Calculated properties

Compound	Symmetry	Case	Theory	Remark	Result
CrPtO2	C2/m	+2% biaxial strain in the (010) plane, other dimensions held	PBEsol	-	magnetic moment 0.00 μB/atom
Hf1 S3 Sn1	Pnma	-	PBEsol	-	longest distance from Hf to its first shell of neighbours 2.562 Å
Nb1 O6 Sr2 Zr1	Amm2	at 2 GPa	RPBE	doubtful	density of states within about 0.2 eV of the Fermi level 0.233 states/eV per atom
scheelite-type HfGeO4	-	-	PBEsol	-	calculated smallest direct gap 4.326 eV
Co1 Hf1 Ni1 Si2	I-4m2	+1.5% biaxial strain in the (100) plane	r2SCAN	-	magnetic moment 0.22 μB/atom
Al5 Cu1 Pt2	Pm	+1.5% biaxial strain in the (010) plane	PBEsol	-	density of states within about 0.2 eV of the Fermi level 0.299 states/eV per atom; energy relative to the unstrained cell 0.686 meV/atom; mean in-plane stress, positive in tension 0.718 GPa
γ-CuTi-type ZrAg	-	-	PET-OMAD-S (machine-learned potential)	without LO-TO splitting	highest zone-center phonon 212 cm-1
Al2 B1 La1 O6	R32	-	HSE06	-	calculated band gap 4.53 eV